First-principles data

crystal & symmetry & functional & optical dielectric constant (real part, 633 nm) & ε″(633 nm) \\
\hline
Y2Ni4PdGa3 & P-4m2 & r2SCAN & -5.9 & 17 \\
SrAgSb & P-62m & r2SCAN+rVV10 & 18 & 9.4 \\
hexagonal Sc$_3$Hf$_2$Sb$_3$ & P6$_3$/mcm & r2SCAN & 2.4 & 12 \\
tetragonal Zr$_2$NbIn & P4/mmm & r2SCAN & -1.2 & 23 \\